DFT results

[r2SCAN meta-GGA] wurtzite-stannite copper cadmium germanium sulfide in Pmn2₁: temperature derivative of the valence band maximum energy at room temperature without thermal expansion = 0.00 meV/K, VBM ZPR (fixed lattice) = 19 meV, electron–phonon renormalisation of the valence band maximum at room temperature with fixed lattice parameters = 13 meV
[r2SCAN meta-GGA] high-pressure clinoenstatite (magnesium metasilicate): conduction band edge slope dE_c/dT at room temperature with fixed lattice parameters = -0.31 meV/K, conduction band edge shift due to zero-point motion in a fixed cell = -255 meV, conduction band edge shift at room temperature (fixed lattice) = -299 meV
[r2SCAN meta-GGA] ordered ZnSe₀.₅S₀.₅ in P3m1: conduction band edge slope dE_c/dT at room temperature with fixed lattice parameters = -0.23 meV/K, conduction band edge shift due to zero-point motion in a fixed cell = -38 meV, conduction band edge shift at room temperature (fixed lattice) = -88 meV
[r2SCAN meta-GGA] monoclinic double perovskite strontium yttrium niobate: temperature derivative of the valence band maximum energy at room temperature without thermal expansion = 0.46 meV/K, VBM ZPR (fixed lattice) = 386 meV, electron–phonon renormalisation of the valence band maximum at room temperature with fixed lattice parameters = 469 meV
[r2SCAN meta-GGA] ordered Hf₀.₅Zr₀.₅O₂ in P-1: conduction band edge slope dE_c/dT at room temperature with fixed lattice parameters = -0.13 meV/K, conduction band edge shift due to zero-point motion in a fixed cell = -216 meV, conduction band edge shift at room temperature (fixed lattice) = -230 meV
[r2SCAN meta-GGA] ordered AlSb₀.₂₅As₀.₇₅ in P-43m: temperature derivative of the valence band maximum energy at room temperature without thermal expansion = 0.20 meV/K, VBM ZPR (fixed lattice) = 37 meV, electron–phonon renormalisation of the valence band maximum at room temperature with fixed lattice parameters = 78 meV
[r2SCAN meta-GGA] wurtz-stannite copper zinc silicon sulfide: conduction band edge slope dE_c/dT at room temperature with fixed lattice parameters = -0.25 meV/K, conduction band edge shift due to zero-point motion in a fixed cell = -59 meV, conduction band edge shift at room temperature (fixed lattice) = -106 meV
[r2SCAN meta-GGA] CdGaON in Pca21: conduction band edge slope dE_c/dT at room temperature with fixed lattice parameters = -0.11 meV/K, conduction band edge shift due to zero-point motion in a fixed cell = -51 meV, conduction band edge shift at room temperature (fixed lattice) = -71 meV
[r2SCAN meta-GGA] 6H-ZnS in P63mc: temperature derivative of the valence band maximum energy at room temperature without thermal expansion = 0.16 meV/K, VBM ZPR (fixed lattice) = 53 meV, electron–phonon renormalisation of the valence band maximum at room temperature with fixed lattice parameters = 86 meV
[r2SCAN meta-GGA] otavite (CdCO3) in R-3c: conduction band edge slope dE_c/dT at room temperature with fixed lattice parameters = -0.55 meV/K, conduction band edge shift due to zero-point motion in a fixed cell = -209 meV, conduction band edge shift at room temperature (fixed lattice) = -315 meV
[r2SCAN meta-GGA] MgO2 in Pa-3 (remark: The zero-point shift is larger than 1.5 eV, far beyond any that we have tested, so it's doubtful): conduction band edge slope dE_c/dT at room temperature with fixed lattice parameters = -0.80 meV/K, conduction band edge shift due to zero-point motion in a fixed cell = -1488 meV, conduction band edge shift at room temperature (fixed lattice) = -1571 meV
[r2SCAN meta-GGA] CaAl2O4 in P21/m: temperature derivative of the valence band maximum energy at room temperature without thermal expansion = 0.24 meV/K, VBM ZPR (fixed lattice) = 360 meV, electron–phonon renormalisation of the valence band maximum at room temperature with fixed lattice parameters = 392 meV
[r2SCAN meta-GGA] HgBeSe₂ (mercury beryllium selenide) in Pna2₁: conduction band edge slope dE_c/dT at room temperature with fixed lattice parameters = -0.09 meV/K, conduction band edge shift due to zero-point motion in a fixed cell = -27 meV, conduction band edge shift at room temperature (fixed lattice) = -44 meV
[r2SCAN meta-GGA] Zr2TiO6 in P42/mnm: temperature derivative of the valence band maximum energy at room temperature without thermal expansion = 0.19 meV/K, VBM ZPR (fixed lattice) = 247 meV, electron–phonon renormalisation of the valence band maximum at room temperature with fixed lattice parameters = 272 meV
[r2SCAN meta-GGA] zirconium triselenide in P2₁/m: temperature derivative of the valence band maximum energy at room temperature without thermal expansion = 0.15 meV/K, VBM ZPR (fixed lattice) = 26 meV, electron–phonon renormalisation of the valence band maximum at room temperature with fixed lattice parameters = 58 meV
[r2SCAN meta-GGA] In7GaP8 in F-43m: temperature derivative of the valence band maximum energy at room temperature without thermal expansion = 0.12 meV/K, VBM ZPR (fixed lattice) = 26 meV, electron–phonon renormalisation of the valence band maximum at room temperature with fixed lattice parameters = 50 meV
[r2SCAN meta-GGA] AgAlSi₃O₈ in P-1: temperature derivative of the valence band maximum energy at room temperature without thermal expansion = 1.08 meV/K, VBM ZPR (fixed lattice) = 572 meV, electron–phonon renormalisation of the valence band maximum at room temperature with fixed lattice parameters = 810 meV
[r2SCAN meta-GGA] Ca₅Al₂Sb₆ (calcium aluminum antimonide) in Pbam: conduction band edge slope dE_c/dT at room temperature with fixed lattice parameters = -0.16 meV/K, conduction band edge shift due to zero-point motion in a fixed cell = -31 meV, conduction band edge shift at room temperature (fixed lattice) = -62 meV
[r2SCAN meta-GGA] rock-salt CaO in Fm-3m: conduction band edge slope dE_c/dT at room temperature with fixed lattice parameters = -0.05 meV/K, conduction band edge shift due to zero-point motion in a fixed cell = -144 meV, conduction band edge shift at room temperature (fixed lattice) = -144 meV
[r2SCAN meta-GGA] InSiTe3 in P-31m: temperature derivative of the valence band maximum energy at room temperature without thermal expansion = 0.11 meV/K, VBM ZPR (fixed lattice) = 17 meV, electron–phonon renormalisation of the valence band maximum at room temperature with fixed lattice parameters = 42 meV
[r2SCAN meta-GGA] CuGa3As2Te2 in P-4m2: conduction band edge slope dE_c/dT at room temperature with fixed lattice parameters = -0.12 meV/K, conduction band edge shift due to zero-point motion in a fixed cell = -13 meV, conduction band edge shift at room temperature (fixed lattice) = -41 meV
[r2SCAN meta-GGA] CuMg₂GaSe₄ (copper magnesium gallium selenide) in I-42m: conduction band edge slope dE_c/dT at room temperature with fixed lattice parameters = -0.23 meV/K, conduction band edge shift due to zero-point motion in a fixed cell = -33 meV, conduction band edge shift at room temperature (fixed lattice) = -84 meV
[r2SCAN meta-GGA] RhAsS in Pca2₁: conduction band edge slope dE_c/dT at room temperature with fixed lattice parameters = -0.11 meV/K, conduction band edge shift due to zero-point motion in a fixed cell = -22 meV, conduction band edge shift at room temperature (fixed lattice) = -42 meV
[r2SCAN meta-GGA] Al₁₁O₁₅N in P1: temperature derivative of the valence band maximum energy at room temperature without thermal expansion = 0.38 meV/K, VBM ZPR (fixed lattice) = 589 meV, electron–phonon renormalisation of the valence band maximum at room temperature with fixed lattice parameters = 638 meV
[r2SCAN meta-GGA] MgSnSb₂ (magnesium tin antimonide) in I-42d: conduction band edge slope dE_c/dT at room temperature with fixed lattice parameters = -0.17 meV/K, conduction band edge shift due to zero-point motion in a fixed cell = -12 meV, conduction band edge shift at room temperature (fixed lattice) = -55 meV
[r2SCAN meta-GGA] MgCd3Te4 in I-42m: conduction band edge slope dE_c/dT at room temperature with fixed lattice parameters = -0.19 meV/K, conduction band edge shift due to zero-point motion in a fixed cell = -19 meV, conduction band edge shift at room temperature (fixed lattice) = -69 meV
[r2SCAN meta-GGA] PbTi₂O₆ (lead titanium oxide) in C2/m: conduction band edge slope dE_c/dT at room temperature with fixed lattice parameters = 0.04 meV/K, conduction band edge shift due to zero-point motion in a fixed cell = -92 meV, conduction band edge shift at room temperature (fixed lattice) = -81 meV
[r2SCAN meta-GGA] Hg₃BeTe₄ (mercury beryllium telluride) in I-42m: conduction band edge slope dE_c/dT at room temperature with fixed lattice parameters = 0.19 meV/K, conduction band edge shift due to zero-point motion in a fixed cell = -4 meV, conduction band edge shift at room temperature (fixed lattice) = 50 meV
[r2SCAN meta-GGA] bütschliite K₂Ca(CO₃)₂: conduction band edge slope dE_c/dT at room temperature with fixed lattice parameters = -0.49 meV/K, conduction band edge shift due to zero-point motion in a fixed cell = -343 meV, conduction band edge shift at room temperature (fixed lattice) = -419 meV
[r2SCAN meta-GGA] Ba₄Te₂SeS in P2/m: conduction band edge slope dE_c/dT at room temperature with fixed lattice parameters = -0.12 meV/K, conduction band edge shift due to zero-point motion in a fixed cell = -40 meV, conduction band edge shift at room temperature (fixed lattice) = -62 meV
[r2SCAN meta-GGA] wolframite-type gallium tantalate: conduction band edge slope dE_c/dT at room temperature with fixed lattice parameters = -0.18 meV/K, conduction band edge shift due to zero-point motion in a fixed cell = -200 meV, conduction band edge shift at room temperature (fixed lattice) = -226 meV
[r2SCAN meta-GGA] ordered Mg₀.₁₂₅Zn₀.₈₇₅O in Cm: conduction band edge slope dE_c/dT at room temperature with fixed lattice parameters = -0.16 meV/K, conduction band edge shift due to zero-point motion in a fixed cell = -90 meV, conduction band edge shift at room temperature (fixed lattice) = -116 meV